First-principles data

We ran r2SCAN + transition-state theory on H_i in a-Sn-Zn-O (Sn:Zn = 1:1) (155-atom sample no. 1) (remark: a learned potential made the glass; not checked against measurements) and found that its ratio of proton to deuteron diffusivity at 100 °C is 5.5, its ratio of proton to deuteron diffusivity at 200 °C is 3.4, its ratio of proton to deuteron diffusivity at 300 °C is 2.5 and its ratio of proton to deuteron diffusivity at 400 °C is 2.1.